intermediate IM2 in the attack of HF on Ge(OGeH$_{3}$)$_{2}$(OH)-OGeH$_{3}$ (a molecular model of GeO$_{2}$) leading to Ge–O cleavage in water, 3 further explicit waters, etchant at 1 mol/L, associative path; at this point: adduct; B3LYP-D4/C-PCM; germanium–oxygen separation along the bond to the leaving group 1.774 Å; Ge–F bond distance (new bond) 1.868 Å; entering group–reaction centre–leaving group bond angle 93 degrees
second transition state in the aqueous cleavage of the Ge-O bond of Ge(OH)3-OSiH3 (a cluster model of SiGe's oxide) by HF, 4 further explicit waters, etchant at 1 mol/L, associative path; at this point: H transfer; B3LYP-D4/C-PCM; germanium–oxygen separation along the bond to the leaving group 1.958 Å; absolute value of the imaginary frequency 498 1/cm